DFT results

* Zr(NEtMe)4 adsorbed on α-cristobalite SiO2(101) with 4.9 F per nm², non-dissociative adsorption, θ = 0.61 nm⁻²: r²SCAN+rVV10 shortest non-bonded adsorbate Zr to surface F distance 3.29 Å, largest change in zirconium-nitrogen bond length on adsorption -0.012 Å